Calculated properties

Q: What does r2SCAN meta-GGA give for platinum dialuminide (PtAl₂) (Fm3̄m) (CaF2 prototype, tensile axis ∥ [111], constant hydrostatic P = 4 GPa, other σ_ij relaxed, σ = ε = 0 under pressure alone) (remark: past the first instability in r2SCAN)?
A: The bond distance r_Pt–Al (bond with the largest elongation, ε_tensile = 15%) is 2.750 angstrom, the bond distance r_Pt–Al (bond with the largest elongation, ε_tensile = 17.5%) is 2.801 angstrom, the bond distance r_Pt–Al (bond with the largest elongation, ε_tensile = 20%) is 2.854 angstrom, the bond distance r_Pt–Al (bond with the largest elongation, ε_tensile = 22.5%) is 2.916 angstrom, the bond distance r_Pt–Al (bond with the largest elongation, ε_tensile = 25%) is 2.981 angstrom and the bond distance r_Pt–Al (bond with the largest elongation, ε_tensile = 27.5%) is 3.048 angstrom.